Simulation summary

GaN (P63mc), H on N's site at the threading edge (a-type) dislocation, Burgers vector 1/3⟨11-20⟩, line along [0001], glide plane (1-100), core structure: 8 ring, one defect per 10.4 Å of line / HSE06 on r2SCAN geometries (remark: the same calculation in r2SCAN missed its lab check in Si; the clean core has a lower form, which was corrected for; the core shifts or is rebuilt, so it depends on the defects' spacing) / binding energy to the dislocation (positive if they attract, Fermi level 0.65 eV above the valence band): 2.68 eV / binding energy to the dislocation (positive if they attract, Fermi level 2.84 eV above the valence band): 5.11 eV
amorphous In-Ga-Zn oxide (In:Ga:Zn = 1:3:2), H atom (neighbours Ga at 1.60 Å (which has 3 O), Zn at 1.96 Å (4 O); nearest O at 2.74 and 2.81 Å) at an O vacancy holding one H (charge -1; as H on metal; the missing O was bonded to 2 Ga and 2 Zn; nearest metals Ga at 1.8 Å, Zn at 2.2 Å, Ga at 2.4 Å, Zn at 3.3 Å and Ga at 3.6 Å) / HSE06 on r2SCAN geometries (remark: such values missed their lab check, which had only other elements; a learned potential made the glass; metals trap two of the electrons, and in HSE06 such forms are almost never as stable as charge +1) / quadrupole coupling C_Q of ²H: 0.084 MHz / field-gradient asymmetry η: 0.07